{"compound": "the reaction cyclo[C(CHCH)CH(O)CHCHCHCH]* → cyclo[C(CHC)CH(O)CHCHCHCH]* + H* on Ru(10-15)", "method": "optB88-vdW//rev-vdW-DF2", "remark": "not checked against measurements", "reaction energy E_rxn, non-interacting separate adsorbates [eV]": -0.81}